Calculated properties

Ga adatom on free-standing monolayer 2H-WS$_2$
functional: DFT-HSE06
stable defect charge q (E$_F$ = midgap): 1 e
stable charge state, max.: 1 e
lower limit of the stable charge-state range: 0.00 e